Simulation summary

[r²SCAN+rVV10] monoclinic Cs2Pr2ThTe6 (space group C2/m, monoclinic): hole effective mass along a = 0.50 m_0, hole mass along the b-axis = 0.58 m_0, out-of-plane hole effective mass (⊥ ab) = 14 m_0
[r2SCAN] monoclinic Sr8AuGa2 (space group Cm, monoclinic): ΔHf = -0.26 eV per atom
[r2SCAN] Cs4Rb2Zn2O5 (space group C2/m): avg. Bader vol. (Cs) = 35.2 Å^3, avg. Bader vol. (Rb) = 25.5 Å^3, avg. Bader vol. (Zn) = 15.6 Å^3, avg. Bader vol. (O) = 18.4 Å^3
[r2SCAN] YIrB4 (space group Cmmm): unscreened Drude plasma frequency ħω_p = 3.96 eV, lowest bare plasma energy over all polarisations = 3.24 eV, energy of the lowest plasmon mode = 20.48 eV, total solar absorptance of an opaque surface = 56 %, visible light transmittance of a 10 nm film = 42 %, spectral extent of optical hyperbolicity = 0.27 eV